crystal & space group & case & functional & result \\
\hline
orthorhombic TiVP & Pnma & - & DFT (r2SCAN) & rigidity modulus 126 GPa; tensile modulus 311 GPa \\
Pd2BiTe & P-6m2 & (10-10) surface, slab: large & RPBE & RPBE adsorption energy of O 1.99 eV; DFT-RPBE CO adsorption energy -0.79 eV; energy of adsorption of O minus that of CO using the Hammer–Hansen–Nørskov revised PBE (RPBE) functional 2.78 eV \\
orthorhombic RbLuZnSe₃ & Cmcm & - & an optimally tuned hybrid (PBE-based) & tuned fraction of short-range exact exchange 38.1 %; Wannier function spread (tuning orbital) 2.42 Å² \\
cubic NiRhBe₂ (210) & Fm3̄m & no spin & DFT (r2SCAN) & electron work function 4.57 eV \\
Cu2HgIn2S5 & C2221 & (100) surface & r2SCAN+rVV10 & E_vac − E_VBM (semilocal DFT) 4.71 eV; semilocal EA 4.41 eV \\
orthorhombic Ti₃AlO & Cmcm & - & DFT (r2SCAN) & rigidity modulus 88 GPa; tensile modulus 223 GPa \\
tetragonal Ca₄As₂S & I4̄2d & - & hybrid DFT (HSE06) & volume per atom 24.7 A^3/atom \\
TiIrZn & P-3m1 & (11-20) surface & DFT (r2SCAN) & electron work function 4.44 eV \\